SiOCH, modeled as methylated amorphous SiO2 with 2.8 Si-CH3 and 1.4 OH per nm², benzoic acid adsorbed, 1.45 nm² of surface per supercell | transition-state theory on HSE06-D3(BJ)//r2SCAN+rVV10 (remark: not checked against measurements; one patch of a glass that a learned potential made; the slab may have a lower form) | Arrhenius activation energy of molecular desorption at 250 °C 0.83 eV | common logarithm of k_des in s⁻¹ for the molecularly adsorbed species leaving intact at 150 °C 8.1 | common logarithm of k_des in s⁻¹ for the molecularly adsorbed species leaving intact at 250 °C 10.0 | common logarithm of k_des in s⁻¹ for the molecularly adsorbed species leaving intact at 350 °C 11.3 | common logarithm of k_des in s⁻¹ for the molecularly adsorbed species leaving intact at 450 °C 12.2
amorphous HfO2 with 6.7 OH/nm², reaction O-H* + RuO4 → O-RuO3(OH)*, 1.19 nm² of surface per supercell | r2SCAN+rVV10 (remark: one patch of a glass that a learned potential made) | interatomic distance across the newly formed H–O bond in the relaxed product 0.97 Å | interatomic distance across the newly formed Ru–O bond in the relaxed product 1.86 Å
CHC(O)CHC(C)O/Rh(211) | rev-vdW-DF2 (remark: this method missed its lab check) | energy of formation from CH4(g), H2O(g) and H2(g) 5.80 eV
substitutional nitrogen impurity (N_O) in amorphous InGaZnO4 prepared by melt quenching at 270 K/ps, in place of an O atom that was bonded to Ga at 1.83 and 1.99 Å and In at 2.21 and 2.45 Å, Fermi level at the bottom of the conduction band, with 1/2 N2 and 1/2 O2 as references | hybrid DFT (HSE06) (remark: a learned potential made the glass; not checked against measurements, and a related check on crystals missed; a single hole may be bound too weakly; one site in one model; may include the glass's own relaxation) | energy of formation for charge state 0 4.82 eV
Si(100)(2×1) with two H atoms per dimer (one on each Si), etch step (*Si)2(*SiH)SiH + HCl(g) → (*Si)2SiHCl + *SiH2 (HCl breaking the Si-Si dimer bond; doped with P; P in place of a subsurface Si, two bonds from the site), simulation box with 1.18 nm² in-plane area | HSE06-D3(BJ)//r2SCAN+rVV10 (remark: not checked against measurements; a state is metallic, and so sensitive to the k-mesh; for very heavy doping, and the dopant's effect is uncertain by about 0.1 eV; its electronic state is in doubt) | energy of reaction (infinitely separated reactants to product) -0.75 eV
indium-doped GaN, hexagonal BN-like polymorph with planarity enforced, 4.17% cation-site doping, zero external stress, random alloy modelled by one Ga46In2N48 SQS | HSE06 on r2SCAN+rVV10 geometries (remark: not checked against measurements) | energy relative to the wurtzite phase 483.7 meV per formula unit
gaseous Ir(SiH2Cl)Cl2 | ωB97X-D3(BJ) | dipole moment 0.96 D
one adsorbed Cu atom at a B-type step (triangular microfacet) of Cu(111) with an alternating Cu–In step edge | transition-state theory on RPBE with r2SCAN+rVV10's prefactor (remark: the same calculation in r2SCAN+rVV10 missed its lab check on barriers; the adatom is metastable, as it's lower once it enters or rearranges the surface; the added element's arrangement is assumed; the prefactor is assumed, and may be tenfold off) | step-down rate per path via exchange with a step-edge atom at 25 °C 7.9e+10 s⁻¹
gas-phase dissociative ionization e⁻ + SnMe3I → SnMe3 + I⁺ + 2 e⁻ | CCSD(T)//ωB97X-D3(BJ) (remark: not checked against measurements) | Eth (thermochemical, 0 K) 13.29 eV
surface reaction Al(N(CH3)2)3I(ads) → Al(N(CH3)2)3(ads) + I(ads) on aluminum-terminated γ-TiAl(110) | rev-vdW-DF2 (remark: this method missed its lab check) | activation energy from the adsorbed reactant 0.84 eV
an adlayer of SiF on Si-terminated C54-TiSi2(111), 1.36 nm² cell | optB88-vdW//rev-vdW-DF2 (remark: not checked against measurements) | coverage-dependent average formation energy per adsorbate, θ = 0.7 nm⁻², relative to HF, SiH4 and H2 in the gas phase -1.09 eV | coverage-dependent average formation energy per adsorbate, θ = 8.8 nm⁻², relative to HF, SiH4 and H2 in the gas phase -1.43 eV
gas-phase EI fragmentation Ru(OH) + e⁻ → [OH]⁺ + Ru + 2e⁻ | B2GP-PLYP-D3(BJ)//ωB97X-D3(BJ) (remark: not checked against measurements; an atom's spin-orbit lowering may be too small) | Eth (thermochemical, 0 K) 16.19 eV